Calculated properties

OrbMol (a learned potential, on PBE0 structures) gives the AlF + H₃Ge–Cl insertion reaction an E_bind of the complex of 18.45 kJ mol⁻¹ and a ΔE of reaction of -156.46 kJ mol⁻¹.
CCSD(T) at the basis limit gives the insertion SiH(SiH₃) + H₃Si–OSiH₃ → H₃Si–SiH(SiH₃)–OSiH₃ an E_bind of the complex of 57.52 kJ mol⁻¹, an energy barrier of the insertion reaction of -29.86 kJ mol⁻¹ and a ΔE of reaction of -214.72 kJ mol⁻¹.
CCSD(T) (PySCF, jul-cc-pV(D+d)Z) predicts that the insertion of Si(OH)2 into H3Si-OH has an E_bind of the complex of 17.25 kJ mol⁻¹, an energy barrier of the insertion reaction of 45.61 kJ mol⁻¹ and a ΔE of reaction of -136.30 kJ mol⁻¹.
ωB97M-V (PySCF, def2-TZVPD, basis: jun-cc-pV(Q+d)Z, spin orbit: True) predicts that the insertion AlF + H₃Sn–PH₂ → H₃Sn–AlF–PH₂ has an E_bind of the complex of 12.19 kJ mol⁻¹, an energy barrier of the insertion reaction of 85.54 kJ mol⁻¹ and a ΔE of reaction of -86.73 kJ mol⁻¹.
HSE06 (Psi4) predicts that the insertion CF(OH) + H₃Si–NH₂ → H₃Si–CF(OH)–NH₂ has an E_bind of the complex of -57.10 kJ mol⁻¹, an energy barrier of the insertion reaction of 38.33 kJ mol⁻¹ and a ΔE of reaction of -136.21 kJ mol⁻¹.
OrbMol (a learned potential, on PBE0 structures) gives the insertion CFI + H₃Si–OCH₃ → H₃Si–CFI–OCH₃ an E_bind of the complex of 13.97 kJ mol⁻¹ and an energy barrier of the insertion reaction of -1.36 kJ mol⁻¹.
MP2 (PySCF, basis: jun-cc-pV(Q+d)Z) predicts that the insertion SiHCl + H₃Si–NH₂ → H₃Si–SiHCl–NH₂ has an E_bind of the complex of 93.35 kJ mol⁻¹, an energy barrier of the insertion reaction of -31.12 kJ mol⁻¹ and a ΔE of reaction of -213.44 kJ mol⁻¹.
MP2 (PySCF) predicts that the GaH + H₃Ge–Cl insertion reaction has an E_bind of the complex of 19.72 kJ mol⁻¹, an energy barrier of the insertion reaction of 41.58 kJ mol⁻¹ and a ΔE of reaction of -159.94 kJ mol⁻¹.